Computed values

amorphous In-Zn-O with In:Zn = 1:5, O atom (neighbours Zn at 1.95 Å (which has 4 O), Zn at 2.04 Å (5 O), Zn at 2.05 Å (4 O), Zn at 2.11 Å (4 O); 1.92 Å from the defect) at an O vacancy (charge +2; the missing O was bonded to 4 Zn; nearest metals Zn at 1.9 Å, Zn at 2.0 Å, Zn at 2.1 Å, Zn at 2.5 Å and Zn at 2.9 Å) by r²SCAN ΔSCF (remark: not checked against measurements; a learned potential made the glass; without the cell's charged background, about 0.2 eV higher per unit of positive charge) → core-level O 1s binding-energy shift (relative to its element's mean in the defect-free film) 0.69 eV
a-Al2O3 with a surface OH coverage of 7.2 per nm², reaction SiCl4 → SiCl3* + Cl*, 1.11 nm² supercell by HSE06-D3(BJ)//r²SCAN+rVV10 (remark: r2SCAN+rVV10 missed its lab check on barriers; a higher saddle may lie on the way; one patch of a glass that a learned potential made; other bonds change too; the slab has a lower form) → transition-state energy (relative to the separated reactants) -0.84 eV
monoclinic (P21/c) Hf0.5Zr0.5O2 with Ti on 6.25% of the cation sites, clamped to the polar phase's (111) plane at -1% biaxial strain, in its own lowest orientation, one quasi-random Hf15Zr15Ti2O64 cell by DFT (r2SCAN) (remark: not checked against measurements; the monoclinic phase is strongly distorted) → shortest edge of the pseudocubic cell 5.055 Å, middle edge of the pseudocubic cell 5.164 Å, longest edge of the pseudocubic cell 5.385 Å
NH3 adsorbed on θ-TaN(0001), with a full layer of NH in the places of the next N, coverage 1.12 per nm², intact by r²SCAN+rVV10 (remark: an idealized termination) → deformation energy of the surface 0.02 eV, deformation energy of the adsorbate 0.00 eV, interaction energy of the deformed adsorbate and surface -0.25 eV, nonlocal dispersion term of the adsorption energy -0.11 eV, zero-point energy change on adsorption 0.05 eV, highest harmonic wavenumber of the adsorbate 3582 cm-1
fluorine interstitial (F_i) in amorphous In-Zn oxide with In:Zn = 1:1, at a site where it rests at charge -1 as a fluoride ion, with F bonded to Zn at 2.15 Å, In at 2.17 Å, Zn at 2.29 Å, Zn at 2.42 Å, Fermi level at the conduction band minimum, against ½F2 by hybrid DFT (HSE06) (remark: a learned potential made the glass; not checked against measurements; one site in one model) → formation energy (charge -1) -2.69 eV
non-crystalline Si3N4 with 4.3 surface NH2 and 4.3 surface NH per square nanometer, tetraisopropoxohafnium adsorbed, 2.33 nm² supercell by rev-vdW-DF2//r²SCAN+rVV10 (remark: not checked against measurements; one patch of a glass that a learned potential made; the slab has a lower form) → molecular adsorption energy (negative if bound) -1.73 eV
Hf0.5Zr0.5O2 in the polar orthorhombic Pca2_1 structure with Y replacing 6.25% and Ga replacing 6.25% of the cations, charge-balanced by vacancies on 3.12% of the O sites, unstressed, one Hf14Zr14Y2Ga2O62 SQS, +P to −P along the lowest unconstrained path located, 32 f.u. switched by r²SCAN+rVV10 (remark: not checked against measurements) → switching barrier 44.4 meV per formula unit
reaction Mo(OH)* → Mo* + OH* on Si-terminated tetragonal MoSi2(112) by harmonic transition-state theory on rev-vdW-DF2 (remark: this method missed its lab check on barriers; the saddle is mainly another motion than the bond's breaking) → log10 of the forward rate constant in s⁻¹ (200 °C) -1.1, log10 of the forward rate constant in s⁻¹ (300 °C) 1.2, log10 of the forward rate constant in s⁻¹ (400 °C) 2.9, log10 of the backward rate constant in s⁻¹ (300 °C, per site at unit coverages) 3.5
the reaction Al(acac)(CH3)2* → Al(CH3)2* + acac* on Mo(111), acac: acetylacetonate by harmonic transition-state theory on optB88-vdW//rev-vdW-DF2 (remark: the same calculation in rev-vdW-DF2 missed its lab check on barriers; the barrier may be far too high, as the path may not begin at the reactant's lowest pose) → log10 of the forward rate constant in s⁻¹ (200 °C) 8.1, log10 of the forward rate constant in s⁻¹ (300 °C) 8.9, log10 of the forward rate constant in s⁻¹ (400 °C) 9.5, log10 of the backward rate constant in s⁻¹ (300 °C, per site at unit coverages) 6.2, log10 of the reaction probability per collision from the gas (300 °C) 0.0
F/Ge(100), coverage 4.7 F nm⁻², adsorbed on the clean p(2×2) buckled-dimer reconstruction, reaction HF(g) → F(surface) + 1/2 H2(g), 1.28 nm² surface cell by r²SCAN+rVV10 (remark: this method missed its lab check on metals) → mean reaction energy (from zero up to this coverage) -0.96 eV
amorphous In-Zn-O with In:Zn = 1:3, H atom (neighbours Zn at 1.65 Å (which has 4 O), Zn at 1.68 Å (3 O); nearest O at 2.53 and 2.75 Å) at an O vacancy holding one H (charge -1; as H on metal; the missing O was bonded to 4 Zn; nearest metals Zn at 1.3 Å, Zn at 1.7 Å, Zn at 1.7 Å, Zn at 2.8 Å and In at 3.3 Å) by LAK on r²SCAN geometries (remark: such values missed their lab check, which had only other elements; a learned potential made the glass; it may ionize in a larger cell; metals trap two of the electrons, and in HSE06 such forms are almost never as stable as charge +1; includes a lasting rearrangement of the glass) → quadrupole coupling C_Q of ²H 0.066 MHz, field-gradient asymmetry η 0.43
diamond cubic silicon [Fd-3m], In–O defect pair (In_Si–O_i), charge 0, spin 1/2, about Cs symmetry, nucleus: Si with 4 Si at 2.35 to 2.36 Å, 7.47 Å from the atom with the most spin by PBEsol on HSE06 geometries (remark: the isotropic part lacks core polarization) → isotropic ²⁹Si hyperfine coupling a -19.2 MHz, axial ²⁹Si hyperfine coupling b (A∥ = a + 2b) -2.96 MHz
amorphous form of InGaZnO4, O atom (bonded to 2 In and 1 Ga; 2.78 Å from the defect) at interstitial H (charge -1; as H on metal; nearest metals Ga at 1.6 Å, In at 2.1 Å, In at 2.7 Å, Zn at 3.3 Å and In at 3.4 Å) by LAK on r²SCAN geometries (remark: such values missed their lab check; a learned potential made the glass; usually not the lowest form at this charge) → quadrupole coupling C_Q of ¹⁷O 4.07 MHz
SiI4 on amorphous SiO2 with 4.1 OH/nm², 0.69 intact molecules per nm² by RPBE-D3//r²SCAN+rVV10 (remark: the same calculation in r2SCAN+rVV10 missed its lab check; one small patch, and a learned potential made the glass; the surface is metastable, as it has a lower form) → adsorption energy (negative if bound) -0.73 eV
bulk AlF3 [R-3c], etch reaction AlF3(s) + 3 HCOOH(g) → Al(HCOO)3(g) + 3 HF(g) by RPBE//r²SCAN+rVV10 (remark: only r2SCAN+rVV10 has a lab check's verdict) → overall reaction energy per atom removed 2.19 eV
clean W(110), reaction [S]* + MoF6 → F* + [S]MoF5* at a full inhibitor layer of butanethiol (bound by BuSH → C4H9* + S* + ½ H2; 2.7 per nm²), 1.48 nm² slab cell, gas phase at 10 Pa by transition-state theory on rev-vdW-DF2//r²SCAN+rVV10 (remark: not checked against measurements; from a constrained structure, not a true saddle; the product can fall back, so it assumes a further step that takes 1 s; with estimated vibrations) → log10 of the net rate per site in s⁻¹, ignoring competing reactions (250 °C) -4.2, log10 of the net rate per site in s⁻¹, ignoring competing reactions (400 °C) -4.4, log10 of the net rate per site in s⁻¹, ignoring competing reactions (550 °C) -5.9